{"formula": "PtRuTa2", "sg": "I4/mmm", "xc": "r2SCAN+D3(BJ)-ATM+SOC", "E_f [eV atom⁻¹]": -0.5}
{"formula": "AlCHf2 MAX phase", "xc": "PBEsol", "E_f [eV atom⁻¹]": -0.7}
{"formula": "Ca2IrPdZn", "sg": "Imm2", "xc": "PBEsol", "E_f [eV atom⁻¹]": -0.5}
{"formula": "tetragonal zircon BiO4V", "sg": "I41/amd", "xc": "r2SCAN", "E_f [eV atom⁻¹]": -2.1}
{"formula": "CaIrSn", "sg": "P4/nmm", "xc": "LDA", "remark": "doubtful: it includes the strain energy of another functional's geometry", "E_f [eV atom⁻¹]": -0.6}
{"formula": "Cu2Se2Sr", "sg": "P-3m1", "xc": "WC", "remark": "doubtful: it includes the strain energy of another functional's geometry", "E_f [eV atom⁻¹]": -0.8}
{"formula": "As2NiY2", "sg": "P63/mmc", "xc": "HSE06", "remark": "doubtful: it includes the strain energy of another functional's geometry", "E_f [eV atom⁻¹]": -1.5}
{"formula": "CaSn2Te3", "sg": "Immm", "xc": "LDA", "remark": "doubtful: it includes the strain energy of another functional's geometry", "E_f [eV atom⁻¹]": -0.7}
{"formula": "AuIn8", "sg": "I4/mmm", "xc": "MS-B86bl", "remark": "doubtful: it includes the strain energy of another functional's geometry", "E_f [eV atom⁻¹]": 0.0}
{"formula": "Au5Ta", "sg": "Amm2", "xc": "HSE06", "remark": "doubtful: it includes the strain energy of another functional's geometry", "E_f [eV atom⁻¹]": 0.1}
{"formula": "Bi2Cd3K2Na2Sb2Zn", "sg": "Cm", "xc": "PET-OMat-S (machine-learned potential)", "E_f [eV atom⁻¹]": -0.3}
{"formula": "Br6GeScTl", "sg": "P312", "xc": "r2SCAN+D3(BJ)-ATM+SOC", "remark": "doubtful: it includes the strain energy of another functional's geometry", "E_f [eV atom⁻¹]": -1.4}
{"formula": "Ca2Cu2Ga", "sg": "C2/c", "xc": "PET-MAD-S 1.6 (machine-learned potential)", "E_f [eV atom⁻¹]": -0.3}
{"formula": "BaCu2P4", "sg": "Fddd", "xc": "MACE-MPA-0 (machine-learned potential)", "E_f [eV atom⁻¹]": -0.3}
{"formula": "Ca3Rh", "sg": "Pnma", "xc": "r2SCAN", "E_f [eV atom⁻¹]": -0.3}
{"formula": "As4B2In3P", "sg": "Imm2", "xc": "r2SCAN", "E_f [eV atom⁻¹]": 0.0}